First-principles data

* CdGeAsP (space group Cc), nickel on the germanium site (Ni_Ge): r2SCAN with HSE06 band edges (−/0) level relative to the valence band maximum 0.09 eV, (−/0) level's depth below the conduction band minimum 0.94 eV, (2−/−) level relative to the valence band maximum 0.79 eV, (2−/−) level's depth below the conduction band minimum 0.24 eV
* bonshtedtite (Na₃Fe(CO₃)(PO₄)), (001)-oriented surface, outermost layer NaO, subsurface C and O: r2SCAN+U unoccupied surface-state position below the conduction band edge 1.00 eV, directionally averaged tensile surface stress 0.6 N/m
* Ta₃AlC₂ MAX phase, neutral vacancy on the tantalum sublattice (V_Ta), 4f (1/3, 2/3, z) with z = 0.13, Ta-rich chemical potentials: DFT-r2SCAN E_f 3.99 eV
* Ta₂PtS₇ (space group C2/m): DFT-HSE06 computed single-layer band gap 0.60 eV